First-principles data

rock-salt VC (Fm-3m) by GGA-PBE → electronic DOS in a window of about ±0.2 eV centered on the Fermi energy 0.565 states/eV per atom, average Fermi velocity 4.670 10⁵ m/s
Mg6PdSb (Amm2) by GGA-PBEsol → mean atomic volume 21 Å3/atom
Al2O3 (R3m), +1.5% biaxial strain in the (0001) plane by HSE06@PBE → computed energy band gap 5.8 eV [expt.: unstrained Al2O3 (phase not stated): band gap 8.8 eV (approximate)]
W4TaSi7 (Amm2), at 4 GPa by r²SCAN → mean atomic volume 14 Å3/atom
CuTlC2O6 (R-3) by MACE-MPA-0 (machine-learned potential) → C11 91.02 GPa, C12 101.3 GPa, C13 38.24 GPa, C33 75.28 GPa, C44 -2.06 GPa
Mo4O5 (I4/m) by LDA → computed energy band gap 0.0 eV
NbMo (Pm-3m) by LDA → crystal density 9.799 g/cm3, ⟨dNN⟩ 2.750 angstrom
Sr3Ir2S7 (C2/m) by PET-OMat-S (machine-learned potential) → softest optical mode frequency at q = 0 (negative if unstable) -146.9 cm-1
RuB2 (Pmmn), +1% uniaxial strain along [001] by r²SCAN → softest optical mode frequency at q = 0 (negative if unstable) 138.7 cm-1
Ga2AlSbAs2 (Cm), -2% biaxial strain in the (001) plane by r²SCAN → hole conductivity effective mass (directional harmonic mean) 0.157 m_0, ΔE vs. the undeformed cell 8.374 meV/atom, mean in-plane stress σ∥ (positive = tensile) -2.717 GPa
MnCo3 (P-6m2) by GGA-PBEsol (remark: doubtful) → mean atomic volume 10 Å3/atom
ordered Mg0.25Hg0.75S0.5Se0.5 (Amm2) by SevenNet-0 (machine-learned potential) → formation enthalpy -0.4 eV atom⁻¹
Ga2Al2BP5 (R3m), -4.5% uniaxial strain along [11-20] by GGA-PBE → conduction-band effective mass 0.25 m_0
TiFePdSi2 (I-4m2) by GGA-PBE → formation enthalpy -0.5 eV atom⁻¹
Cs2SnCdI6 (P4/m), -0.75% biaxial strain in the (100) plane by GGA-PBEsol (remark: doubtful: it includes the strain energy of another functional's geometry) → ΔE vs. the undeformed cell -1.283 meV/atom
ThCo2 (Fd-3m) by GGA-PBEsol (remark: without LO-TO splitting) → ω_max(Γ) 254 cm-1
NbSnTe4, 2D sheet by GGA-PBEsol → electronic DOS in a window of about ±0.2 eV centered on the Fermi energy 0.302 states/eV per atom
ordered Mg0.25Zn0.75O (I-42m), -1.5% biaxial strain in the (100) plane by GGA-PBE → softest optical mode frequency at q = 0 (negative if unstable) 136.5 cm-1
cubic GaN by HSE03 → computed smallest direct gap 2.815 eV [expt.: band gap 3.3 eV (zincblende, 0 K)]
Al2NP (R3m), +1% uniaxial strain along [1-100] by PET-OMAD-S (machine-learned potential) (remark: without LO-TO splitting) → ω_max(Γ) 644 cm-1
vacancy-ordered double perovskite Cs2PtI6 by MACE-MPA-0+D3(BJ) (machine-learned potential) → bulk elastic modulus 11 GPa
ordered LiTa0.5Nb0.5O3 (R-3) by MACE-MPA-0 (machine-learned potential) → bulk elastic modulus 141 GPa
Pb11Si (P1) by PET-OMat-S (machine-learned potential) → softest optical mode frequency at q = 0 (negative if unstable) 17.30 cm-1
In2AlSb2As (P3m1), +1.2% biaxial strain in the (0001) plane by PET-MAD-S 1.6 (machine-learned potential) → softest optical mode frequency at q = 0 (negative if unstable) 30.06 cm-1
Na2ZrMoO6 (R3) by SCAN (remark: doubtful) → conduction-band effective mass 0.86 m_0
Fe2CoNi (P2/m) by GGA-PBEsol → formation enthalpy 0.0 eV atom⁻¹
NaBaTiBiO6 (F-43m) by r²SCAN → computed smallest direct gap 1.061 eV
BaPbZr2O6 (Pmm2) by MACE-MPA-0+D3(BJ) (machine-learned potential) → bulk elastic modulus 146 GPa
Ag3Cu3Sn2 (Pm) by GGA-PBE → electronic DOS in a window of about ±0.2 eV centered on the Fermi energy 0.234 states/eV per atom
Mo3Al5 (P4/mmm) by EAM (force field) → softest optical mode frequency at q = 0 (negative if unstable) 74.62 cm-1
ZrZn3 (Pm-3m) by GGA-PBEsol → formation enthalpy -0.3 eV atom⁻¹
MoCo3GeSi3 (R3) by LAK (remark: doubtful: the average over energy may be far from the value at the Fermi level itself, and can even change the other way) → electronic DOS in a window of about ±0.2 eV centered on the Fermi energy 0.685 states/eV per atom